First-principles data

Task: estimate the HSE result for Se on the As site next to a Ga vacancy in AsGa (charge -1, spin 1/2, about Cs symmetry, nucleus: As with 4 Ga at 2.45 to 2.49 Å, 4.17 Å from the atom with the most spin, mean of 2 alike) (remark: probably depends on the cell's size; the isotropic part lacks core polarization; in a test radical the isotropic part was over 25% off the all-electron value).
Answer: Fermi contact hyperfine constant of ⁷⁵As 19.1 MHz and axial hyperfine interaction parameter b for ⁷⁵As (where A∥ = a + 2b) 16.3 MHz